Calculated properties

1. GaHfSc2 (P4/mmm), (110)-oriented surface, 9.0 Å film: HSE12s (remark: doubtful: it includes the strain energy of another functional's geometry) specific surface energy 1.34 J/m²
2. Sr2Zn2Sb2O (P63/mmc), Al substituting for Zn, 1 in 12: HSE computed energy gap between occupied and unoccupied states 0.000 eV
3. BaO4Y2 (Fd-3m), neutral O monovacancy (V_{O}), 28-atom cell: HISS computed widest band gap in the vicinity of the Fermi level 3.833 eV, computed energy gap between occupied and unoccupied states 1.796 eV
4. Hf2ZrN2 (R3m), (11-20) surface, 11.2 Å film: vdW-DF-cx (remark: doubtful: it includes the strain energy of another functional's geometry) specific surface energy 2.72 J/m²